{"formula": "non-polar orthorhombic (Pbcn) HfO2 with La on 12.5% of the cation sites and compensating vacancies on 3.12% of the O sites, with the dopants filling adjacent cation planes in turn, normal to the polar phase's b axis", "case": "stress-free, Hf28La4O62 cell", "xc": "r2SCAN+rVV10", "CN_eff(La)": 6.7, "mean bond length at La sites [Å]": 2.418, "CN_eff(Hf)": 5.7, "mean bond length at Hf sites [Å]": 2.087, "CN_eff(O)": 2.8, "mean bond length at O sites [Å]": 2.104}